Calculated properties

1. amorphous HfO2 with 6.7 OH per nm², carrying the product of O-H* + Mo(NMe2)4 → O-Mo(NMe2)3* + HNMe2, reaction Mo(NMe2)3* + H2 → MoH(NMe2)2* + HNMe2, 1.19 nm² cell, gas at 10 Pa: transition-state theory on r2SCAN+rVV10 (remark: not checked against measurements; one patch of a glass that a learned potential made; the precursor's own reaction is doubtful) Arrhenius activation energy of the surface reaction starting from the adsorbed state at 250 °C 0.68 eV, base-10 logarithm of the Arrhenius A factor for reaction from the adsorbed precursor state in s⁻¹ at 250 °C 11.3, log10 of the rate constant from the adsorbed state in s⁻¹ at 250 °C 4.7, log10 kr (reverse reaction, kr in s⁻¹) at 250 °C 6.9, Ea,des of the gaseous product at 250 °C (Arrhenius) 0.65 eV, log10 of the pre-exponential of the product desorption step in s⁻¹ at 250 °C 17.2
2. wurtzite CoO(0001) with 5.7 bridging OH per nm² (a model of cobalt's native oxide), reaction O-[C3H9Si]* + HfCl4 → O-HfCl3* + [C3H9Si]Cl at a full inhibitor layer of (dimethylamino)trimethylsilane (bound by SiMe3(NMe2) + H* → SiC3H9* + C2H7N; 2.8 per nm²), 1.40 nm² cell, gas at 10 Pa: transition-state theory on HSE06-D3(BJ)//r2SCAN+rVV10 (remark: not checked against measurements; with estimated vibrations) Arrhenius activation energy of the surface reaction starting from the adsorbed state at 250 °C 0.95 eV, log10 of the rate constant from the adsorbed state in s⁻¹ at 250 °C 0.9, base-10 logarithm of the reactive sticking coefficient, 250 °C -12.4
3. Ru(chd)(CO)₂*-decorated amorphous Al₂O₃ (7.2 OH per nm²), made by Ru(chd)(CO)₃ → Ru(chd)(CO)₂* + CO, reaction Ru(chd)(CO)2* + H2 → Ru(chd)(CO)2(H2) (which leaves the surface), 1.11 nm² periodic slab, gas held at 10 Pa: transition-state theory on HSE06-D3(BJ)//r2SCAN+rVV10 (remark: not checked against measurements; one patch of a glass that a learned potential made; the saddle may be that of another motion; the slab has a lower form) Arrhenius activation energy of the surface reaction starting from the adsorbed state at 250 °C 0.71 eV, log10 of the rate constant from the adsorbed state in s⁻¹ at 250 °C 5.6, log10 kr (reverse reaction, kr in s⁻¹) at 250 °C 7.2, base-10 logarithm of the reactive sticking coefficient, 250 °C -7.3
4. bare TiN(100) surface, reaction Mo(cht)(CO)3 → C10H7MoO3* + H* (by C-H scission, on the surface's metal atoms; Mo(cht)(CO)3 = tricarbonyl(cycloheptatriene)molybdenum) at a full inhibitor layer of pyridine (bound by pyridine → C5H4N* + ½ H2; 4.5 per nm²), 1.78 nm² periodic slab, gas held at 10 Pa: transition-state theory on optB88-vdW//r2SCAN+rVV10 (remark: not checked against measurements; a higher saddle may lie on the way; its electronic state is in doubt; with estimated vibrations) Arrhenius activation energy of the surface reaction starting from the adsorbed state at 250 °C 3.13 eV, log10 of the rate constant from the adsorbed state in s⁻¹ at 250 °C -19.3
5. β-Si3N4(0001) with 6.0 OH and 6.0 NH per nm², reaction O-H* + Mo(PhEt)2 → O-Mo(PhEt)(PhEt·H)* (Mo(PhEt)2 = bis(ethylbenzene)molybdenum), 1.50 nm² cell, gas at 10 Pa: transition-state theory on optB88-vdW//r2SCAN+rVV10 (remark: r2SCAN+rVV10 missed its lab check on sticking probabilities; a lower path may exist; the slab has a lower form) Arrhenius activation energy of the surface reaction starting from the adsorbed state at 250 °C 1.39 eV, log10 of the rate constant from the adsorbed state in s⁻¹ at 250 °C -0.6, log10 kr (reverse reaction, kr in s⁻¹) at 250 °C 5.4, log10 of forward reaction events per site per second at 250 °C, disregarding the reverse reaction -5.2
6. bare W(110), reaction Hf(NMe2)4 → C8H23HfN4* + H* (by C-H scission; Hf(NMe2)4 = tetrakis(dimethylamido)hafnium) at a full inhibitor layer of acetone (bound by acetone → C3H5O* + ½ H2; 4.7 per nm²), less one molecule per cell,, 1.48 nm² cell, gas at 10 Pa: transition-state theory on rev-vdW-DF2//r2SCAN+rVV10 (remark: not checked against measurements; with estimated vibrations) Arrhenius activation energy of the surface reaction starting from the adsorbed state at 250 °C 0.60 eV, log10 of the rate constant from the adsorbed state in s⁻¹ at 250 °C 2.7, log10 kr (reverse reaction, kr in s⁻¹) at 250 °C 7.5, base-10 logarithm of the reactive sticking coefficient, 250 °C -9.9
7. amorphous SiO2 with 4.1 OH per nm², reaction [C8H17O3P]H* + MoO2Cl2 → [C8H17O3P]MoO2Cl* + HCl at a full inhibitor layer of octylphosphonic acid (bound by OctPO3H2 + OH* → PC8H18O3* + H2O; 4.1 per nm²), 1.45 nm² cell, gas at 10 Pa: transition-state theory on optB88-vdW//r2SCAN+rVV10 (remark: not checked against measurements; an unconfirmed saddle; one patch of a glass that a learned potential made; the slab has a lower form; with estimated vibrations) Arrhenius activation energy of the surface reaction starting from the adsorbed state at 400 °C 0.84 eV, log10 of the rate constant from the adsorbed state in s⁻¹ at 400 °C 5.2, base-10 logarithm of the reactive sticking coefficient, 400 °C -8.1
8. pristine Ru(0001), reaction HfCp2Me2 → C12H15Hf* + H* (by C-H scission; HfCp2Me2 = bis(cyclopentadienyl)dimethylhafnium) at a full inhibitor layer of 3-hexyne (bound by hexyne → C6H9* + ½ H2; 3.2 per nm²), less one molecule per cell,, 1.57 nm² periodic slab, gas held at 10 Pa: transition-state theory on rev-vdW-DF2//r2SCAN+rVV10 (remark: not checked against measurements; with estimated vibrations) Arrhenius activation energy of the surface reaction starting from the adsorbed state at 250 °C 1.59 eV, log10 of the rate constant from the adsorbed state in s⁻¹ at 250 °C -4.7, log10 kr (reverse reaction, kr in s⁻¹) at 250 °C 7.6, base-10 logarithm of the reactive sticking coefficient, 250 °C -18.7
9. pristine Co(0001), reaction C6H9* + H2O → hexyne + OH* at a full inhibitor layer of 3-hexyne (bound by hexyne → C6H9* + ½ H2; 3.4 per nm²), 1.47 nm² periodic slab, gas held at 10 Pa: transition-state theory on r2SCAN+rVV10 (remark: this method missed its lab check on layers' densities and losses; a higher saddle may lie on the way) Arrhenius activation energy of the surface reaction starting from the adsorbed state at 250 °C 0.70 eV, base-10 logarithm of the Arrhenius A factor for reaction from the adsorbed precursor state in s⁻¹ at 250 °C 10.1, log10 of the rate constant from the adsorbed state in s⁻¹ at 250 °C 3.3, log10 kr (reverse reaction, kr in s⁻¹) at 250 °C 3.2, base-10 logarithm of the reactive sticking coefficient, 250 °C -9.0
10. Si(100)-(2×1), with one NH2 and one H on each dimer, and every NH2 on the same side of the row, reaction Ru(tmm)(CO)3 → Ru(tmm)(CO)2* + CO (Ru(tmm)(CO)3 = tricarbonyl(trimethylenemethane)ruthenium), 1.18 nm² cell, gas at 10 Pa: transition-state theory on ωB97M-V//r2SCAN+rVV10 (remark: r2SCAN+rVV10 missed its lab check on sticking probabilities) Arrhenius activation energy of the surface reaction starting from the adsorbed state at 250 °C 1.65 eV, log10 of the rate constant from the adsorbed state in s⁻¹ at 250 °C -2.7, log10 kr (reverse reaction, kr in s⁻¹) at 250 °C 2.7, base-10 logarithm of the reactive sticking coefficient, 250 °C -15.6
11. bare C54-phase TiSi₂(001), reaction Hf(NMe2)4 → C8H23HfN4* + H* (by C-H scission; Hf(NMe2)4 = tetrakis(dimethylamido)hafnium) at a full inhibitor layer of acetic acid (bound by AcOH → C2H3O2* + H*; 3.2 per nm²), less one molecule per cell,, 1.57 nm² periodic slab, gas held at 10 Pa: transition-state theory on r2SCAN+rVV10 (remark: not checked against measurements; the slab has a lower form; with estimated vibrations) Arrhenius activation energy of the surface reaction starting from the adsorbed state at 250 °C 1.59 eV, log10 of the rate constant from the adsorbed state in s⁻¹ at 250 °C -2.3, log10 kr (reverse reaction, kr in s⁻¹) at 250 °C 12.2, base-10 logarithm of the reactive sticking coefficient, 250 °C -4.6
12. pristine Cu(111), reaction Ru(chd)(CO)3 → Ru(chd)(CO)2* + CO* (Ru(chd)(CO)3 = tricarbonyl(1,3-cyclohexadiene)ruthenium) at a full inhibitor layer of 3-hexyne (bound by hexyne → C6H9* + ½ H2; 2.7 per nm²), 1.48 nm² periodic slab, gas held at 10 Pa: transition-state theory on r2SCAN+rVV10 (remark: not checked against measurements; with estimated vibrations) Arrhenius activation energy of the surface reaction starting from the adsorbed state at 250 °C 1.55 eV, base-10 logarithm of the Arrhenius A factor for reaction from the adsorbed precursor state in s⁻¹ at 250 °C 12.5, log10 of the rate constant from the adsorbed state in s⁻¹ at 250 °C -2.5, log10 kr (reverse reaction, kr in s⁻¹) at 250 °C 2.6, log10 of forward reaction events per site per second at 250 °C, disregarding the reverse reaction -12.4
13. bare tetragonal W2N(001), of the β-Mo2N type, reaction Hf(NMe2)4 → C8H23HfN4* + H* (by C-H scission, on the surface's metal atoms; Hf(NMe2)4 = tetrakis(dimethylamido)hafnium), 1.46 nm² cell, gas at 10 Pa: transition-state theory on optB88-vdW//r2SCAN+rVV10 (remark: r2SCAN+rVV10 missed its lab check on sticking probabilities; its electronic state is in doubt; the slab has a lower form) Arrhenius activation energy of the surface reaction starting from the adsorbed state at 250 °C 0.37 eV, log10 of the rate constant from the adsorbed state in s⁻¹ at 250 °C 9.6, log10 kr (reverse reaction, kr in s⁻¹) at 250 °C 1.3, base-10 logarithm of the reactive sticking coefficient, 250 °C 0.0
14. amorphous MoO3 with 4.1 OH per nm² (a model of molybdenum's native oxide), reaction O-H* + Ru(tmm)(CO)3 → O-Ru(CO)3(tmm·H)* (Ru(tmm)(CO)3 = tricarbonyl(trimethylenemethane)ruthenium) at a full inhibitor layer of ethanol (bound by EtOH + OH* → C2H5O* + H2O; 3.4 per nm²), less one molecule per cell,, 1.46 nm² cell, gas at 10 Pa: transition-state theory on r2SCAN+rVV10 (remark: not checked against measurements; a higher saddle may lie on the way; a structure isn't fully relaxed; from a constrained structure, not a true saddle; one patch of a glass that a learned potential made; with estimated vibrations) Arrhenius activation energy of the surface reaction starting from the adsorbed state at 250 °C 0.57 eV, base-10 logarithm of the Arrhenius A factor for reaction from the adsorbed precursor state in s⁻¹ at 250 °C 13.2, log10 of the rate constant from the adsorbed state in s⁻¹ at 250 °C 7.7, log10 kr (reverse reaction, kr in s⁻¹) at 250 °C 2.3, log10 of forward reaction events per site per second at 250 °C, disregarding the reverse reaction -0.5
15. hydroxylated monoclinic ZrO₂(1̄11) facet bearing 4.5 bridging OH groups per square nanometer, reaction C2H5O* + H2O → EtOH + OH* at a full inhibitor layer of ethanol (bound by EtOH + OH* → C2H5O* + H2O; 4.5 per nm²), 1.33 nm² periodic slab, gas held at 10 Pa: transition-state theory on HSE06-D3(BJ)//r2SCAN+rVV10 (remark: r2SCAN+rVV10 missed its lab check on layers' densities and losses; a lower path may exist) Arrhenius activation energy of the surface reaction starting from the adsorbed state at 250 °C 0.78 eV, log10 of the rate constant from the adsorbed state in s⁻¹ at 250 °C 5.4, log10 kr (reverse reaction, kr in s⁻¹) at 250 °C 12.9, base-10 logarithm of the reactive sticking coefficient, 250 °C -2.3